## amorphous SiO₂ with a surface OH density of 4.1 nm⁻², band of the torsion of CH3 bonded to C (one mode per cell) at the reacting site after the step O-H* + SiMe3(NEt2) → O-SiMe2(NEt2)* + CH4, computational cell 1.5 nm² in area
r2SCAN+rVV10 results
remark: not checked against measurements; one small patch, and a learned potential made the glass; the product may have lower forms; less sure, as it couples to atoms that were held
integrated IR absorption intensity per cell, polarised along the surface normal: 0.0 km/mol